Calculated properties

1. In2Ga2S3Se (space group R3m, No. 160), neutral S-site vacancy (site 2 of 3), 32-atom cell: HSE06+D3(BJ) computed max. energy gap near EF 1.068 eV, computed HOMO-LUMO gap 1.068 eV
2. Nb2Ni2GeSi (010) (space group Pmc2_1, No. 26), 7.1 Å film: PBEsol work function Φ 4.3 eV